With RPBE ΔSCF on r²SCAN+rVV10 geometries, we obtain for a surface Cu atom (bonded to 9 Cu, and to N of the adsorbate; 0.3 Å above the adsorbate-free surface's top heavy atom; one of 3 alike) beside intact adsorbed Mo(NtBu)2(NMe2)2 on clean (111) surface of copper (surface coverage 0.67 nm⁻²) (remark: its lab check passed, but had no case like this) a Cu 2p3/2 binding energy (referenced to the Fermi level, calibrated to one measured line) of 932.68 eV and a Cu 2p3/2 binding energy shift relative to the substrate peak of -0.13 eV.